{"compound": "ScIn₂GaO₆", "space_group": "R3, no. 146", "method": "DFT-PBE", "second-order elastic constant C33 [GPa]": 229.1, "second-order elastic constant C44 [GPa]": 61.72, "Voigt-Reuss-Hill Poisson ratio ν_VRH": 0.323, "longitudinal wave velocity of the polycrystalline aggregate [km/s]": 6.461, "polycrystalline transverse sound velocity [km/s]": 3.301, "Debye temperature Θ_D from the average sound velocity [K]": 479.7}
{"compound": "WSiC₂", "space_group": "P6₃mc, no. 186", "system": "under biaxial strain of -2.4% in the (101̄0) plane", "method": "DFT-PBE", "c lattice constant [Å]": 11.01, "calculated density [g/cm^3]": 8.564, "average distance from each atom to its closest neighbor [Å]": 1.915, "minimum first-shell coordination distance d_min of Si [Å]": 1.864, "distance from Si to its farthest first-shell neighbor [Å]": 1.920, "relative change in the (101̄0) interplanar spacing [%]": 1.871}
{"compound": "PtInSn", "space_group": "P4/mmm", "method": "PET-OMat-S (machine-learned potential)", "polycrystalline transverse sound velocity [km/s]": 1.447, "Debye temperature Θ_D from the average sound velocity [K]": 171.3}
{"compound": "PtS2", "space_group": "Pa-3", "method": "DFT (r2SCAN)", "remark": "doubtful: it includes the strain energy of another functional's geometry", "energy relative to the 1T phase [meV atom⁻¹]": 262.6}
{"compound": "TaW", "space_group": "R3̄m, no. 166", "method": "EAM (force field)", "energy relative to the Cmmm phase [meV atom⁻¹]": 172.1}
{"compound": "calcite-type ZnCO₃", "system": "under biaxial strain of -2% in the (101̄0) plane", "experiment": "unstrained ZnCO3 (smithsonite, R-3c): a = 4.656, c = 15.027 Å, density 4.4 g/cm³", "method": "DFT-PBE", "c lattice constant [Å]": 14.98, "calculated density [g/cm^3]": 4.356, "average distance from each atom to its closest neighbor [Å]": 1.453, "minimum first-shell coordination distance d_min of Zn [Å]": 2.092, "distance from Zn to its farthest first-shell neighbor [Å]": 2.159}
{"compound": "Tl₂ClI", "space_group": "Amm2, no. 38", "system": "[100] axis strained uniaxially by -3%", "method": "DFT (LDA)", "average volume per atom [Å³ per atom]": 31.3}
{"compound": "Zr₂FePt₃", "space_group": "R3̄m, no. 166", "method": "DFT-PBEsol", "remark": "doubtful", "ΔE_f [eV atom⁻¹]": -0.69}
{"compound": "Fe₁₃Pt₃", "space_group": "P4/mmm, no. 123", "method": "AM05", "remark": "doubtful: it includes the strain energy of another functional's geometry", "ΔE_f [eV atom⁻¹]": -0.01}
{"compound": "Ge₃Si₃N₈", "space_group": "P6̄, no. 174", "system": "under 10 GPa pressure", "method": "DFT-PBE", "unit cell dimension a [Å]": 7.786, "c lattice constant [Å]": 2.986, "calculated density [g/cm^3]": 4.388, "average distance from each atom to its closest neighbor [Å]": 1.758}
{"compound": "B3PSb2", "space_group": "P3m1", "system": "+2% biaxial strain in the (0001) plane", "method": "DFT (r2SCAN)", "average volume per atom [Å³ per atom]": 16.5}
{"compound": "VAl₃O₆", "space_group": "R3, no. 146", "method": "DFT-PBEsol", "highest spin magnetic moment among all atomic sites [μ_B]": 1.781}